First-principles data

According to GGA-PBE, monoclinic Cr3Se4 (+1% strain applied along the [010] axis) has a longest distance from Se to its first shell of neighbours of 2.662 Å and a mean transverse strain of -0.284 %.
At the PBE+D3(BJ) level, In3Ga3S2Se4 [Cm] (-2.25% isotropic strain within the (001) plane) shows a longest distance from Se to its first shell of neighbours of 2.622 Å and a strain normal to the (001) plane of 1.020 %.
At the PBE+D3(BJ) level, W3MoSe8 [Pmm2] shows a longest distance from Se to its first shell of neighbours of 2.534 Å.
At the r²SCAN+rVV10 level, Ge4SSe2Te [Pm] (-0.75% strain applied along the [100] axis) shows a longest distance from Se to its first shell of neighbours of 2.574 Å and a mean transverse strain of 0.197 %.
According to GGA-PBE, Ti3Se2O4 [C2] (+1.5% isotropic strain within the (001) plane) has a longest distance from Se to its first shell of neighbours of 2.429 Å and a strain normal to the (001) plane of -1.599 %.